Computed values

the reaction SiCl3OCH(CH2N(CH3)2)(CH3)* → dmap* + SiCl3* on Ni/Si-terminated NiSi(111), dmap: 1-dimethylamino-2-propoxide
functional: optB88-vdW//rev-vdW-DF2
remark: not checked against measurements
reaction energy (each species adsorbed separately): -0.83 eV